DFT-LDA predicts that ordered Ga0.8Al0.2P0.4As0.6 (space group Cm) has a direction-averaged hole mass mh (harmonic mean) of 0.167 m_0.